Calculations on α-quartz SiO2(10-10) with 7.6 vicinal silanols per nm², after replacing 5.3 OH per nm² by Cl (1.31 nm^2 surface supercell) with r2SCAN+rVV10 (remark: from a provisional projection) yield a mean ICOHP in the starting surface of the silicon–oxygen back bonds that remain intact, surface Si subsequently bonded to 1 added Cl of -9.01 eV and an ICOHP_avg,after of retained Si–O back bonds for surface Si coordinated by 1 added Cl of -8.87 eV.
With r2SCAN+rVV10, we obtain for a surface Al atom (bonded to 3 O, and to Cl of the adsorbate; 0.5 Å above the adsorbate-free surface's top heavy atom) beside the adsorbed product of the step BCl3 → BCl2* + Cl* on bare α-Al2O3(0001) (coverage 0.73 per nm²) (remark: the product may have lower forms) a shortest Al-O bond distance of 1.75 Å, a maximum Al–O bond length of 1.78 Å and an Al–Cl bond length to the adsorbate of 2.15 Å.
Calculations on the gas-phase oxidative-addition pathway from Co(CH2CHCH2)(CO)2 + CH4 to CoH(CH2CHCH2)(CH3)(CO)2 with CCSD(T)//ωB97X-D3(BJ) (remark: the same calculation in ωB97M-V missed its lab check on activation energies; a large T1 diagnostic; its basis overbinds saddles with such heavy atoms, so the barrier is probably too low) yield a ΔH‡(298 K) relative to separated reactants on the singlet surface of 102.6 kJ mol⁻¹.
Calculations on an aluminum–zirconium defect pair (Al_{La}–Zr_{La}) in hexagonal La2O3 (charge -1, atom: Zr with 5 O at 2.06 to 2.38 Å and 1 Al at 3.17 Å, part of the defect) with r2SCAN ΔSCF (remark: such values missed their lab check, which had only other elements) yield a Zr 3d core-level shift with respect to Zr_La in the +1 charge state of -1.85 eV, an initial-state contribution to the Zr 3d core-level shift relative to substitutional Zr on the La site in charge state +1 of -1.11 eV and a final-state contribution to the Zr 3d core-level shift relative to Zr on the La site in charge state +1 of -0.74 eV.
Calculations on one impact of a neutral 25 eV F atom on bare TiN(100) slab (at normal incidence, lateral offsets 1.08 Å from N at the top and 1.12 Å from Ti 0.2 Å down from the top, surface at 0 K) with RPBE on r2SCAN geometries (remark: not checked against measurements; one trajectory, not a mean) yield a lasting energy change of the relaxed slab holding the F and whatever left it, at rest, relative to the untouched slab and the free projectile of -5.03 eV.
With optB88-vdW on rev-vdW-DF2 geometries, we obtain for an ordered monolayer of the sulfonic acid C4H10O3S (R-SO3H → RSO3* + ½ H2, R = butyl) on uncoated NiAl(110) substrate (3.46 molecules per square nanometre, with 2 in the computational cell) (remark: not checked against measurements; noisy by about 0.05 eV) a work function of the bare surface of 4.89 eV.
With HSE06+rVV10 on r2SCAN+rVV10 geometries, we obtain for one Cs atom on substrate-free monolayer 1H-MoTe2 with an isolated O_Te point defect in the top Te sublayer (deposited from above, final relaxed position, 63 atoms in the periodic sheet) an ε_HOMO relative to E_vac on the atom's side of -4.15 eV and a lowest unoccupied molecular orbital (LUMO) energy with respect to the vacuum on the atom's side of the sheet of -3.23 eV.
Calculations on the reaction Si3H8* → SiH3SiH2SiH2* + H* on Si/Ti-terminated Ti5Si3(0001) with r2SCAN+rVV10//rev-vdW-DF2 (remark: the same calculation in rev-vdW-DF2 missed its lab check; run without spin, with rev-vdW-DF2's change with spin added; the program warned about an electronic state; it probably has a faster way to split) yield an activation barrier relative to the adsorbed reactant of 0.32 eV and a transition-state energy relative to the gas-phase reactant of -2.42 eV.
Calculations on ligand substitution in water (C2H6O7P2²⁻ + [Mn(H2O)6]³⁺ ⇌ [Mn(C2H6O7P2)(H2O)4]⁺ + 2 H2O) (ligand, in any protonation state: 1-hydroxyethane-1,1-diphosphonate) with ωB97M-V/SMD//B3LYP-D4 with no outer waters (remark: this method missed its lab check; the method's mean absolute error on like measurements is 9.3 log units) yield a log10 of the complex formation constant at 25 °C of 29.6 and a standard Gibbs free energy of reaction at 25 °C of -168.8 kJ mol⁻¹.
Calculations on La on Zr's site next to W on Hf's site in HfZrO4 in Pc (polar orthorhombic phase, Hf and Zr in alternate (001) planes, charge +1) with DFT (r2SCAN) (remark: such values missed their lab check) yield an initial-state chemical shift of the oxygen 1s binding energy for one atom 3.9 Å from the centre of the defect, referenced to the perfect lattice of -0.15 eV and an initial-state chemical shift of the oxygen 1s binding energy for one atom 4.2 Å from the centre of the defect, referenced to the perfect lattice of -0.09 eV.
With transition-state theory on r2SCAN+rVV10, we obtain for an isolated Cr adatom on Pt(111) (remark: this method missed its lab check on barriers) a site-to-site jump frequency per path along the easiest direction at 25 °C of 8.2e+09 s⁻¹, a site-to-site jump frequency per path along the easiest direction at 100 °C of 2.6e+10 s⁻¹ and a site-to-site jump frequency per path along the easiest direction at 250 °C of 9.7e+10 s⁻¹.
With hybrid DFT (HSE06), we obtain for argon in an interstitial position in zincblende BP in No. 216 (each chemical potential set to the energy per atom of the pure element) (remark: a lower state may be missing; not checked against measurements) a defect formation enthalpy with the Fermi energy at midgap of 12.54 eV, a stable charge state q at midgap EF of 0.00 e, an energy of formation for net charge +1 with the electron chemical potential at the VBM of 11.82 eV and an energy of formation for net charge 0 with the electron chemical potential at the VBM of 12.54 eV.
With optB86b-vdW on r2SCAN geometries, we obtain for a manganese-for-aluminum substitution in IrAl in No. 221 (remark: not checked against measurements) a solution energy of Mn relative to bulk Mn and bulk Al of 1.13 eV.
With B3LYP-D4/C-PCM, we obtain for the intermediate in the aqueous cleavage of the Si-N bond of Si(OH)3-NHSiH3 (a cluster model of silicon nitride) by acid hydrolysis with H3O⁺ (1 further explicit water, etchant at 1 mol/L, associative path; at this point: adduct) a Si(central)–N(leaving) bond length of 1.917 Å.
With optB88-vdW//rev-vdW-DF2, we obtain for HI(ads) on (Al,Rh)-terminated RhAl(110) with I preadsorbed at 4.9 nm⁻² (cell cross-section 1.01 nm^2) (remark: the same calculation in rev-vdW-DF2 missed its lab check on clean surfaces; an adsorbed state may be short-lived; it binds differently on the clean surface) an adsorption energy penalty vs. the clean surface (positive = weaker binding) of 0.27 eV.
Calculations on one extra Au atom in TiSi in No. 62 (on a Si site, having kicked out the Si atom) with DFT (r2SCAN) yield a Bader charge on Au of -1.85 e, a μ(Au) of 0 μB, a relaxation volume ΔV_rel of 25.4 Å³, a minimum Au-Si distance of 2.30 Å and a minimum Au-Ti distance of 2.66 Å.
Calculations on the reaction Ga* + 3 F* + HCOOH(g) → GaF2(HCOO)(g) + HF(g) at the added Ga atom (originally bonded to 6 F) on GaF3(01-12) with an extra GaF3 formula unit (2.01 nm^2 surface supercell) with RPBE//r2SCAN+rVV10 (remark: r2SCAN+rVV10 missed its lab check on which materials etch) yield an overall reaction energy per removed atom of 0.69 eV.
With G0W0@ωB97X-D3(BJ)//ωB97X-D3(BJ), we obtain for gaseous Si(OMe)2 (name: dimethoxosilicon) an ionisation energy of occupied level 1, counted from the highest, degenerate levels grouped of 9.3 eV, an ionisation energy of occupied level 2, counted from the highest, degenerate levels grouped of 11.0 eV, an ionisation energy of occupied level 3, counted from the highest, degenerate levels grouped of 11.7 eV, an ionisation energy of occupied level 4, counted from the highest, degenerate levels grouped of 12.0 eV, an ionisation energy of occupied level 5, counted from the highest, degenerate levels grouped of 12.5 eV and an ionisation energy of occupied level 6, counted from the highest, degenerate levels grouped of 15.1 eV.
With HSE06 + one-dimensional multiphonon theory, we obtain for a silver–vacancy defect pair (Ag_{Zn}–V_{O}) in B4 ZnO (spin-polarized, total moment 0 μB at charge state +1 and 1 μB at charge state 0) (remark: one charge is never the lowest (negative U); from an extrapolated curve; near or past the s-wave limit, so it only shows fast capture; such values missed their lab check badly, and real capture can be far faster) a σn (direct multiphonon, 300 K, q = +1) of 1.8e-12 cm², a σn (direct multiphonon, 150 K, q = +1) of 3.6e-12 cm², a σn (direct multiphonon, 450 K, q = +1) of 1.2e-12 cm², an electron trapping coefficient at 300 K via direct multiphonon emission, trap charge state +1 prior to capture of 4.3e-05 cm³/s and a local Arrhenius activation energy of the electron-capture cross-section σn at about 300 K, trap charge +1 before capture of -0.03 eV.
Calculations on cleavage along a (100) plane doped with Si at Fe sites in Fe in No. 229 (Γ_Si = 3.22 nm⁻² (1 per 4 primitive 2D cells), cell charge q = 0, cleaved between atomic planes spaced by 1.39 Å) with r2SCAN on rescaled PBEsol geometries (remark: not checked against measurements) yield a relaxed work of separation W_sep (both surfaces combined) of 4.68 J/m².
Calculations on the F-decorated V_O near the interface of SiO2 on Si0.75Ge0.25(001) strained to match Si (Si0.75Ge0.25 side of interface 1, d = 0.3 Å) with hybrid DFT (HSE06) (remark: one site in one model; not checked against measurements) yield a passivation energy referenced to molecular F2 (negative = exothermic, EF at mid-gap of Si0.75Ge0.25) of -3.65 eV and a passivation energy using HF, liberating 1/2 H2, negative when exothermic, with EF at gap centre of Si0.75Ge0.25 of -0.74 eV.
With DFT-PBEsol, we obtain for the band of the antisymmetric B-H stretch of BH2 bonded to two Si (one mode per cell) at the reacting site after the step B2H6(g) → BH3* + BH3(g) (at the two atoms of one dimer (bare Si and bare Si)) on (001)-oriented Si0.25Ge0.75 (2×1 surface, H-capped apart from the active site) (supercell cross-section 2.5 nm²) (remark: the product may have lower forms) an average bond length for the stretching mode of 1.211 Å.
With rev-vdW-DF2, we obtain for CNC(CH3)NC* → CNC(CH2)NC* + H* on Ni(111) (remark: this method missed its lab check) an activation barrier relative to the adsorbed reactant of 1.73 eV.
Calculations on a Si atom (bonded to 4 O at 1.58 to 1.69 Å; 2.7 Å from the defect's centre; 1.0 Å into the amorphous SiO2 from the interface) at an O vacancy with added H (charge +1; 0.4 Å into the orthorhombic Hf0.5Zr0.5O2 from the interface) in a stack of orthorhombic Hf0.5Zr0.5O2(100) film on an amorphous SiO2 substrate with PBEsol ΔSCF on HSE06 geometries (remark: atoms' shifts narrowly missed their lab check; one small model of the interface; the alloy is an ordered stand-in; includes a wider rearrangement of the stack; the frozen core made Si's shifts 12% too large in test molecules) yield a Si 2p binding energy shift with respect to the same atom without the defect of 0.52 eV, a Si 2p initial-state shift referenced to the same atom without the defect of 0.45 eV and a final-state component of the Si 2p CLS vs. the same atom in the defect-free cell of 0.07 eV.
With HSE06 on r2SCAN geometries, we obtain for an O atom (bonded to 2 In and 1 Zn; 3.49 Å from the defect) at an O vacancy with one H 3.1 Å away (charge -1; as H on metal; the missing O was bonded to 1 In, 1 Ga and 2 Zn; the metals nearest to the vacant site are In at 1.7 Å, In at 2.1 Å, Zn at 2.2 Å, Ga at 2.7 Å and Zn at 3.2 Å) in amorphous multicomponent oxide with In, Ga and Zn cations in a mole ratio of 1:1:2 (remark: such values missed their lab check; a learned potential made the glass; metals trap two of the electrons, and in HSE06 such forms are almost never as stable as charge +1; includes a lasting rearrangement of the glass) a nuclear quadrupole coupling constant C_Q of ¹⁷O of 2.86 MHz.
With DFT (r2SCAN), we obtain for manganese in an interstitial position in Zr in No. 194 (remark: not checked against measurements) a Mn defect formation energy (reference: elemental bulk Mn) of 1.77 eV.
With r2SCAN ΔSCF, we obtain for a gallium-vacancy complex (Ga_{Ge}–V_{Ge}) in diamond-cubic Ge in No. 227 (at the measured lattice, charge -1, atom: Ga with 3 Ge at 2.42 Å, part of the defect) (remark: such values missed their lab check, which had only other elements; the ground state's spin is unsure; one k-point can split like atoms by about 0.3 eV; less sure, as charge may have moved towards the hole) a Ga 2p core-level shift with respect to Ga_Ge in the -1 charge state of 0.49 eV and a final-state contribution to the Ga 2p core-level shift relative to Ga on the Ge site in charge state -1 of -0.11 eV.
With DD-RSH-CAM, we obtain for potassium in an interstitial position in Al7BN8 in No. 8 (atomically ordered alloy) (remark: the guest may have taken a host atom's site) a r_min(K–N), charge state q = 0 of 2.39 Å.
Calculations on a Ga atom (neighbours O at 1.84, 1.85, 2.06 and 2.09 Å; H at 1.60 Å; nearest metal Zn at 2.98 Å; 1.6 Å from the defect) at an O vacancy holding one H (charge -1; as H on metal; the missing O was bonded to 3 In and 1 Ga; nearest metals Ga at 2.0 Å, In at 2.3 Å, In at 2.3 Å, In at 2.4 Å and Ga at 2.8 Å) in amorphous multicomponent oxide with In, Ga and Zn cations in a mole ratio of 2:3:1 with LAK ΔSCF on r2SCAN geometries (remark: not checked against measurements; a learned potential made the glass; it may ionize in a larger cell; metals trap two of the electrons, and in HSE06 such forms are almost never as stable as charge +1; includes a lasting rearrangement of the glass; without the cell's charged background, about 0.2 eV higher per unit of positive charge) yield an EB(Ga 2p) − ⟨EB(Ga 2p, defect-free film)⟩ of -0.44 eV.
Calculations on a single interstitial Co atom in a-AlN (net charge -1, mean of per-cell minimum-energy sites) with DFT (r2SCAN) (remark: this method missed its lab check; a learned potential made the glass) yield a dNN of Co of 2.03 Å.
Calculations on a fluorine–titanium defect pair (F_{O}–Ti_{Zr}) in baddeleyite (ZrO2) (charge +1, on the O site with 3 Zr at 2.05 to 2.16 Å, atom: F with 1 Ti at 2.14 Å, 2 Zr at 2.21 to 2.30 Å and 5 O at 2.48 to 2.75 Å, part of the defect) with HSE06 ΔSCF on r2SCAN geometries (remark: such values missed their lab check, which had only other elements) yield a F 1s core-level shift with respect to F_O in the +1 charge state of -0.47 eV.
Calculations on an F atom (bonded to Si, and to Si of the surface; one of 2 alike) of intact adsorbed SiF4 on clean β-Si3N4(0001) surface (surface coverage 0.67 nm⁻²) with r2SCAN ΔSCF on r2SCAN+rVV10 geometries (remark: not checked against measurements; the surface is metastable, as it has a lower form; partly dissociated, with a bond stretched by over 18%; at best metastable, as a reacted form is lower) yield a ΔBE(F 1s) vs. F bonded to Si in SiF4(g) of -1.00 eV, an initial-state component of the F 1s binding energy shift with respect to F bound to Si in gaseous SiF4 of 1.52 eV and a final-state effect on the F 1s core-electron binding energy shift from F bonded to Si in gaseous SiF4 of -2.52 eV.